Task: estimate the DFT-PBEsol result for tetragonal Ni2LuSi2 in No. 139.
Answer: crystallographic density D_x 8.201 g/cm³, nearest-neighbor distance averaged over all atoms 2.408 Å, lattice parameter along the a axis 3.870 Å, c 9.424 Å and mean bond length between the Lu site and its 16 nearest neighbours 3.014 Å

Task: estimate the PBE+D3(BJ) result for RuRhBr6 in P-31m.
Answer: crystallographic density D_x 5.313 g/cm³, nearest-neighbor distance averaged over all atoms 2.500 Å, lattice parameter along the a axis 6.390 Å, c 6.040 Å and mean bond length between the Rh site and its 6 nearest neighbours 2.499 Å

Q: What does DFT (LDA) give for Ti in Im-3m?
A: The crystallographic density D_x is 5.010 g/cm³ and the lattice parameter along the a axis is 3.166 Å.
Measurements on Ti (Im-3m) find a density of 4.32 g/cm³ (β, high-temperature phase, measurement temperature unclear) and a = 3.32 Å (bcc).

Q: What does DFT-PBEsol give for orthorhombic zirconia (ZrO2) in No. 60?
A: The crystallographic density D_x is 5.574 g/cm³, the nearest-neighbor distance averaged over all atoms is 2.041 Å, the lattice parameter along the a axis is 5.002 Å, the b-axis lattice constant is 5.656 Å, the c is 5.190 Å and the mean bond length between the Zr site and its 6 nearest neighbours is 2.107 Å.
When ZrO2 (phase not stated) is measured, the density is 5850 kg/m³, or 5.85 g/cm³.

Q: What does DFT-r2SCAN give for zinc-blende InSb in F-43m (+3% biaxial strain in the (001) plane)?
A: The crystallographic density D_x is 5.426 g/cm³, the nearest-neighbor distance averaged over all atoms is 2.867 Å, the smallest first-neighbour distance of antimony is 2.867 Å, the distance from Sb to its farthest first-shell neighbor is 2.867 Å and the strain perpendicular to the (001) plane is -3.239 %.
When unstrained InSb (F-43m) is measured, the density is 5.77 g/cm³ (300 K).

Q: What does DFT (LDA) give for monoclinic ordered Al0.5Ga0.5As in No. 8?
A: The crystallographic density D_x is 4.579 g/cm³ and the nearest-neighbor distance averaged over all atoms is 2.437 Å.

Q: What does DFT-r2SCAN give for hexagonal NiAgCo6 in No. 187?
A: The crystallographic density D_x is 9.363 g/cm³, the nearest-neighbor distance averaged over all atoms is 2.467 Å, the lattice parameter along the a axis is 5.092 Å, the c is 4.109 Å and the mean bond length between the Ag site and its 12 nearest neighbours is 2.563 Å.

Q: What does DFT-PBEsol give for rhombohedral Cd5S2Se2Te in No. 160?
A: The crystallographic density D_x is 5.419 g/cm³, the nearest-neighbor distance averaged over all atoms is 2.596 Å, the lattice parameter along the a axis is 4.289 Å, the c is 52.61 Å and the mean bond length between the Cd site and its 4 nearest neighbours is 2.632 Å.

Task: estimate the PBE+D3(BJ) result for monoclinic PtNbSe2Te2 in No. 10.
Answer: crystallographic density D_x 8.100 g/cm³, nearest-neighbor distance averaged over all atoms 2.632 Å, lattice parameter along the a axis 5.797 Å, b-axis lattice constant 3.686 Å, c 6.736 Å and lattice angle β of the conventional cell 92.68 deg

Task: estimate the DFT-PBEsol result for ZnB4In in Pmmm.
Answer: crystallographic density D_x 6.193 g/cm³, nearest-neighbor distance averaged over all atoms 2.020 Å, lattice parameter along the a axis 3.122 Å, b-axis lattice constant 3.557 Å, c 5.395 Å and mean bond length between the In site and its 12 nearest neighbours 2.547 Å

Task: estimate the DFT-PBE result for hexagonal Al3Ag in No. 194.
Answer: crystallographic density D_x 4.237 g/cm³, nearest-neighbor distance averaged over all atoms 2.662 Å, lattice parameter along the a axis 4.573 Å, c 8.171 Å and mean bond length between the Ag site and its 11 nearest neighbours 2.839 Å

Task: estimate the DFT (LDA) result for trigonal AuGa3In2Sb6 in No. 156.
Answer: crystallographic density D_x 6.365 g/cm³, nearest-neighbor distance averaged over all atoms 2.654 Å, lattice parameter along the a axis 4.364 Å, c 21.61 Å and mean bond length between the Au site and its 4 nearest neighbours 2.647 Å